LAK on r2SCAN geometries predicts that an In atom (bonded to 5 O; to 6 O without the defect; 2.41 Å from the defect) at an O vacancy (charge +2; the missing O was bonded to 4 In; nearest metals In at 2.3 Å, In at 2.4 Å, In at 2.5 Å, In at 2.8 Å and Zn at 3.4 Å) in a-In-Zn-O (cation ratio In:Zn = 2:1) (remark: such values missed their lab check, which had only other elements; a learned potential made the glass; the sign means little, as η is near 1) has a ¹¹⁵In NQCC (C_Q) of 180 MHz.

HSE06 on r2SCAN geometries gives an In atom (bonded to 5 O; 3.30 Å from the defect) at interstitial H (charge -1; as H on metal; nearest metals Zn at 1.7 Å, In at 1.8 Å, In at 2.6 Å, In at 3.3 Å and Ga at 3.7 Å) in amorphous oxide with a metal composition of In:Ga:Zn = 3:2:1 (remark: such values missed their lab check, which had only other elements; a learned potential made the glass; usually not the lowest form at this charge) a ¹¹⁵In NQCC (C_Q) of -203 MHz.

DFT-r2SCAN gives an In atom (bonded to 4 O; 3.78 Å from the defect) at interstitial H (charge -1; as H on metal; nearest metals In at 1.7 Å, In at 3.1 Å, In at 3.1 Å, In at 3.2 Å and In at 3.5 Å) in amorphous In2O3 (a-In2O3) (remark: such values missed their lab check, which had only other elements; a learned potential made the glass; usually not the lowest form at this charge; includes a lasting rearrangement of the glass) a ¹¹⁵In NQCC (C_Q) of 278 MHz and an asymmetry parameter of the nuclear quadrupole interaction of 0.61.

LAK on r2SCAN geometries predicts that an In atom (bonded to 5 O; 3.14 Å from the defect) at an O vacancy (charge 0; the missing O was bonded to 1 In and 2 Ga; nearest metals Ga at 1.6 Å, In at 1.7 Å, Ga at 2.2 Å, Zn at 2.9 Å and In at 3.1 Å) in amorphous oxide with a metal composition of In:Ga:Zn = 2:3:1 (remark: such values missed their lab check, which had only other elements; a learned potential made the glass) has a ¹¹⁵In NQCC (C_Q) of 137 MHz.

LAK on r2SCAN geometries predicts that an In atom (neighbours O at 2.06, 2.10, 2.11, 2.15 and 2.22 Å; nearest metal In at 3.14 Å; 2.58 Å from the defect) at interstitial H (charge +1; as a hydroxyl; nearest metals In at 2.6 Å, In at 2.6 Å, In at 2.6 Å, In at 2.8 Å and In at 3.4 Å) in a-In-Zn-O (cation ratio In:Zn = 5:1) (remark: such values missed their lab check, which had only other elements; a learned potential made the glass) has a ¹¹⁵In NQCC (C_Q) of 284 MHz and an asymmetry parameter of the nuclear quadrupole interaction of 0.27.

DFT-r2SCAN gives an In atom (bonded to 6 O; 3.63 Å from the defect) at interstitial H (charge +1; as a hydroxyl; nearest metals In at 2.5 Å, In at 2.6 Å, Ga at 2.6 Å, In at 3.0 Å and In at 3.3 Å) in amorphous In-Ga oxide (In:Ga = 2:1) (remark: such values missed their lab check, which had only other elements; a learned potential made the glass) a ¹¹⁵In NQCC (C_Q) of -194 MHz and an asymmetry parameter of the nuclear quadrupole interaction of 0.26.

HSE06 on r2SCAN geometries predicts that an In atom (bonded to 5 O; 3.53 Å from the defect) at an O vacancy holding one H (charge -1; as H on metal; the missing O was bonded to 1 In and 2 Ga; nearest metals Ga at 1.6 Å, In at 1.7 Å, Ga at 2.1 Å, In at 3.5 Å and In at 3.6 Å) in amorphous In-Ga-Zn oxide (In:Ga:Zn = 4:1:1) (remark: such values missed their lab check, which had only other elements; a learned potential made the glass; it may ionize in a larger cell; metals trap two of the electrons, and in HSE06 such forms are almost never as stable as charge +1; the sign means little, as η is near 1) has a ¹¹⁵In NQCC (C_Q) of -339 MHz.

DFT-r2SCAN gives an In atom (neighbours O at 2.02, 2.02, 2.13 and 2.17 Å; nearest metal Zn at 3.23 Å; 2.23 Å from the defect) at an O vacancy (charge +2; the missing O was bonded to 2 In and 2 Zn; nearest metals Zn at 2.1 Å, In at 2.2 Å, In at 2.4 Å, Zn at 3.1 Å and In at 3.8 Å) in amorphous In-Ga-Zn oxide (In:Ga:Zn = 3:1:1) (remark: such values missed their lab check, which had only other elements; a learned potential made the glass) a ¹¹⁵In NQCC (C_Q) of -351 MHz and an asymmetry parameter of the nuclear quadrupole interaction of 0.71.